DFT results

BaMg2P2 (space group P-3m1) / r²SCAN / mass per unit volume 3.28 g/cm³ / energy relative to competing phases -116 meV atom⁻¹ / crystal binding energy relative to isolated atoms 3.58 eV per atom
YOs4B4 (space group P42/n), no spin / GGA-PBE / mass per unit volume 12.97 g/cm³ / crystal binding energy relative to isolated atoms 7.36 eV per atom / N(EF) 0.82 per eV per atom